Computed values

## MnWC2 in P63/mmc, on the lattice of MnWN2
PBEsol+SOC results
density of states within about 0.2 eV of the Fermi energy: 0.518 states/eV per atom
maximum site-projected spin moment: 0.433 Bohr magnetons
maximum absolute m_orb over all atomic sites: 0.003 Bohr magnetons

## Pb₂MgZnSe₄ in Pmmm, No. 47
WC results
density of states within about 0.2 eV of the Fermi energy: 0.170 states/eV per atom

## Mn2SbBi in R-3m
HSE06 hybrid DFT results
density of states within about 0.2 eV of the Fermi energy: 0.257 states/eV per atom
electron spin polarization in an energy window around EF: 55.41 %
maximum site-projected spin moment: 4.464 Bohr magnetons

## Hf₅Bi₂N₃ in R3̄m, No. 166, at the lattice parameters of Hf₅In₂N₃
vdW-DF2 results
density of states within about 0.2 eV of the Fermi energy: 0.479 states/eV per atom

## Rh₈Cu in I4/mmm, No. 139
HSE06 hybrid DFT results
density of states within about 0.2 eV of the Fermi energy: 1.029 states/eV per atom

## AuInSTe in R3m
PBEsol+SOC results
density of states within about 0.2 eV of the Fermi energy: 0.290 states/eV per atom

## Y3PdNiCuSi3 in P-6, +1.2% biaxial strain in the (0001) plane
DFT-LDA results
density of states within about 0.2 eV of the Fermi energy: 0.335 states/eV per atom

## Ti₂Co₂Pd₂GaAl in P4̄m2, No. 115, at the lattice parameters of Mn₂Co₂Pd₂GaAl
HSE06 hybrid DFT results
density of states within about 0.2 eV of the Fermi energy: 0.194 states/eV per atom
electron spin polarization in an energy window around EF: 63.31 %
maximum site-projected spin moment: 1.863 Bohr magnetons

## KGaOTe in Pmm2, No. 25
r2SCAN meta-GGA results
density of states within about 0.2 eV of the Fermi energy: 0.180 states/eV per atom
mean magnitude of the group velocity on the Fermi surface: 10.05 10⁵ m/s

## Sc3HfZn4 in P4/mmm
r2SCAN meta-GGA results
density of states within about 0.2 eV of the Fermi energy: 0.752 states/eV per atom
shear modulus (VRH average): 51.13 GPa
modulus of elasticity (Hill average): 129.3 GPa
stiffness matrix element C11: 125.8 GPa
stiffness matrix element C12: 75.50 GPa
stiffness matrix element C13: 72.78 GPa

## ZnGeSb₂ in R3m, No. 160
HSE06 hybrid DFT results
density of states within about 0.2 eV of the Fermi energy: 0.132 states/eV per atom

## Ti2Co2Cu2PbAl in P-4m2
r²SCAN+rVV10 results
density of states within about 0.2 eV of the Fermi energy: 0.575 states/eV per atom

## TaNbC2 in P-6m2, at 5 GPa
DFT (PBEsol) results
density of states within about 0.2 eV of the Fermi energy: 0.402 states/eV per atom
mean magnitude of the group velocity on the Fermi surface: 4.448 10⁵ m/s

## PbMoF₆ in R3̄, No. 148
vdW-DF-C09 results
density of states within about 0.2 eV of the Fermi energy: 0.925 states/eV per atom
electron spin polarization in an energy window around EF: 100 %
maximum site-projected spin moment: 1.548 Bohr magnetons

## ZrV₂ in P6/mmm, No. 191
AM05 results
density of states within about 0.2 eV of the Fermi energy: 1.662 states/eV per atom

## PbCuO₂ in Cmmm, No. 65
LDA+U results
density of states within about 0.2 eV of the Fermi energy: 0.370 states/eV per atom